* tetragonal YPt5As [P4/mmm, no. 123]: r²SCAN formation energy from the elements -0.78 eV atom⁻¹
* tetragonal CaAg2Si2 [P4/nmm, no. 129]: r²SCAN formation energy from the elements -0.15 eV atom⁻¹
* tetragonal ZrPd3Al2 [P4/mmm, no. 123]: r²SCAN formation energy from the elements -0.83 eV atom⁻¹
* rhombohedral Y2Co2Ni15 [R-3m, no. 166]: r²SCAN formation energy from the elements -0.16 eV atom⁻¹
* monoclinic Na3PrAc2Te6 [C2/m, no. 12]: r2SCAN+rVV10 formation energy from the elements -1.62 eV atom⁻¹
* orthorhombic Ba4AgGa3 [Pmm2, no. 25]: r²SCAN formation energy from the elements -0.38 eV atom⁻¹
* cubic HfTiAl4 [F-43m, no. 216]: r²SCAN formation energy from the elements -0.44 eV atom⁻¹
* Ra2Mg3H10 [C2/m]: r²SCAN formation energy from the elements -0.43 eV atom⁻¹
* tetragonal TiMnRh2 [P4/mmm, no. 123]: r²SCAN formation energy from the elements -0.74 eV atom⁻¹
* SrMg30CrO32 [P4/mmm]: r2SCAN+U formation energy from the elements -2.96 eV atom⁻¹
* La3Sc2Ga3O12 [Ia-3d]: r²SCAN formation energy from the elements -3.22 eV atom⁻¹
* orthorhombic Cs2RbInP2 [Ibam, no. 72]: r2SCAN+rVV10 formation energy from the elements -0.55 eV atom⁻¹
* tetragonal YbMnO4 [I41/amd, no. 141]: r2SCAN+U formation energy from the elements -2.32 eV atom⁻¹
* RhPd9Cu2 [P4/mmm]: r²SCAN formation energy from the elements -0.01 eV atom⁻¹
* orthorhombic Pd2Pt5Ga [Pbam, no. 55]: r²SCAN formation energy from the elements -0.25 eV atom⁻¹
* orthorhombic Fr2CoS2 [Ibam, no. 72]: r2SCAN+rVV10 formation energy from the elements -1.01 eV atom⁻¹
* Yb(NO3)3 [P21/c]: r2SCAN+rVV10 formation energy from the elements -0.98 eV atom⁻¹
* tetragonal Ir2WAl [P4/mmm, no. 123]: r²SCAN formation energy from the elements -0.66 eV atom⁻¹
* trigonal KAgTiBr6 [P-31c, no. 163]: r2SCAN+rVV10 formation energy from the elements -1.25 eV atom⁻¹
* NaPbInTe3 [P21/m]: r2SCAN+rVV10 formation energy from the elements -0.57 eV atom⁻¹
* tetragonal K2Sc2Bi2Se [I4/mmm, no. 139]: r2SCAN+rVV10 formation energy from the elements -1.03 eV atom⁻¹
* orthorhombic Cd3TeSe2 [Fdd2, no. 43]: r2SCAN+rVV10 formation energy from the elements -0.65 eV atom⁻¹
* monoclinic Ba6MgAu3 [P21/m, no. 11]: r²SCAN formation energy from the elements -0.45 eV atom⁻¹
* monoclinic InW2O2F6 [Cm, no. 8]: r2SCAN+U formation energy from the elements -2.38 eV atom⁻¹
* Li2Th2As3O [P4/nmm]: r²SCAN formation energy from the elements -1.75 eV atom⁻¹
* tetragonal MoCrPt14 [P4/mmm, no. 123]: r²SCAN formation energy from the elements -0.19 eV atom⁻¹
* rhombohedral CsNpCl6 [R-3m, no. 166]: r2SCAN+rVV10 formation energy from the elements -2.03 eV atom⁻¹
* cubic Y4MgPd [F-43m, no. 216]: r²SCAN formation energy from the elements -0.37 eV atom⁻¹
* triclinic MgFe4(PO4)4 [P-1, no. 2]: r2SCAN+U formation energy from the elements -2.28 eV atom⁻¹
* monoclinic Sr2La2MgTi3O12 [P21/c, no. 14]: r²SCAN formation energy from the elements -3.49 eV atom⁻¹
* Ac4O2Se3F2 [P-3m1]: r²SCAN formation energy from the elements -3.39 eV atom⁻¹
* orthorhombic CuScSe2 [Pnma, no. 62]: r²SCAN formation energy from the elements -1.28 eV atom⁻¹